First-principles data

[r²SCAN+rVV10] C21H14BrClN2 [P-1], electron trapped by its own lattice distortion: trapping energy = 0.32 eV, level below conduction band = 2.02 eV, distortion energy = 1.70 eV
[r2SCAN meta-GGA] SrIn2O4 [Pnma], self-trapped hole: trapping energy = 0.47 eV, level above valence band = 1.36 eV, distortion energy = 0.89 eV